Calculated properties

Formula & Space group & Method & BSE-calculated cross-section σ at the first peak of the nitrogen K-edge NEXAFS spectrum [Mb] \\
\hline
H$_{3}$F$_{6}$N & P2$_{1}$ & the Bethe-Salpeter equation for an X-ray absorption spectrum (on r2SCAN's bands) & 25.293 \\
NH$_{3}$OF$_{4}$ & P1 & the Bethe-Salpeter equation for an X-ray absorption spectrum (on r2SCAN's bands) & 17.404 \\
NOBrF$_{6}$ & R3 & the Bethe-Salpeter equation for an X-ray absorption spectrum (on r2SCAN's bands) & 17.315 \\
(HF)2(NOF3) & Pm & the Bethe-Salpeter equation for an X-ray absorption spectrum (on r2SCAN's bands) & 17.281 \\
CNBr & Pmmn & the Bethe-Salpeter equation for an X-ray absorption spectrum (on r2SCAN's bands) & 10.214 \\
NO$_{2}$BrF$_{4}$ & C2/m & the Bethe-Salpeter equation for an X-ray absorption spectrum (on r2SCAN's bands) & 15.381 \\